DFT results

Crystal  Space group  Theory  Formation energy [eV/atom]
Ag1 As1 Cu2 S4  I-42m, No. 121  DFT-HSE06  -0.3
molybdenum iridium germanide Mo4Ir5Ge  P2_1/m, No. 11  DFT-r2SCAN  -0.3